Simulation summary

Task: estimate the r2SCAN+rVV10 result for the rhombohedral NaNO₃ (101̄1)/HfO₂ (011) [Pbca] interface.
Answer: work of separation 1.12 J/m², shortest distance across 2.21 Å and interface dipole -0.64 eV